Simulation summary

formula & system & functional & minimum Ti–O(phosphoryl) Wiberg bond order & maximum Wiberg bond index between Ti and ligand phosphoryl O & Wiberg index for the titanium–hydroxide bond & smallest Wiberg bond order among the Ti–OH2 bonds & highest WBI among the Ti–H2O bonds \\
\hline
[Ti(H₂PO₄)(H₃PO₄)(OH)(H₂O)₃]²⁺ in aqueous solution & octahedral, singlet, ligand bound by 2 phosphoryl O, protonated at phosphoryl O ×5; ligand, in any protonation state: phosphate & ωB97M-V/SMD//B3LYP-D4 with no outer waters & 0.63 & 0.77 & 1.30 & 0.31 & 0.42 \\